Compound; Symmetry; Theory; Volume per atom [A^3/atom]
GaInN2; P3m1; PET-OMAD-S (machine-learned potential); 13.4